Simulation summary

* Lu<sub>2</sub>PoS<sub>2</sub> [Immm]: r2SCAN+rVV10 incompressibility 52 GPa